Calculated properties

At the harmonic transition-state theory on rev-vdW-DF2 level, the reaction C2* → 2 C* on Mo(110) precovered with 10.7 O per nm² (periodic surface cell of 1.12 square nanometres) (remark: this method missed its lab check on clean surfaces' barriers; the layer rearranges into a higher form than its reference, and a lower one may exist; the layer has a lower arrangement that the search missed) shows a log10 of the rate constant of the forward reaction in s⁻¹ at 200 °C of 6.3, a log10 of the rate constant of the forward reaction in s⁻¹ at 300 °C of 7.5 and a log10 of the rate constant of the forward reaction in s⁻¹ at 400 °C of 8.3. According to harmonic transition-state theory on rev-vdW-DF2, the decomposition of surface-bound SiH2 to surface-bound SiH and hydrogen adatom on Ru(10-15) (remark: this method missed its lab check on barriers) has a log10 of the rate constant of the forward reaction in s⁻¹ at 200 °C of 12.3, a log10 of the rate constant of the forward reaction in s⁻¹ at 300 °C of 12.5, a log10 of the rate constant of the forward reaction in s⁻¹ at 400 °C of 12.6 and a log10 of the reverse rate constant in s⁻¹ at 300 °C, per site at unit coverages of 4.4.